Calculated properties

With PET-OMat-S (machine-learned potential), we obtain for monoclinic SnGeBi$_2$Sb$_2$Te$_8$ (P2, #3) (remark: doubtful: the cell and its end members may not have kept one structure) an energy relative to the composition-weighted average of GeBiSbTe$_4$ and SnBiSbTe$_4$ in their P2 forms of 2.394 meV/atom.
With rev-vdW-DF2, we obtain for the (100) face of orthorhombic PdPtW (Imm2, #44) (5.5 Å slab) a DOS within ~0.2 eV of E$_F$ of 0.536 states/eV per atom.